Hg<sub>2</sub>BOF<sub>3</sub> in P2<sub>1</sub>/m by r2SCAN+rVV10 => net spin moment 0.00 μB per atom
Cs<sub>2</sub>NiBr<sub>6</sub> in Fm-3m by r2SCAN+rVV10 => net spin moment 0.00 μB per atom